## orthorhombic CsCuBrF$_2$ (Cmcm)
r2SCAN+U results
mean Bader charge (Cs): 0.91 e
mean Bader charge (Cu): 1.21 e
mean Bader charge (Br): -0.59 e
mean Bader charge (F): -0.77 e

## trigonal Cs$_3$Cu$_2$MnBr$_8$ (P$\bar{3}$m1)
r2SCAN+U+rVV10 results
spin polarisation of current: 100 %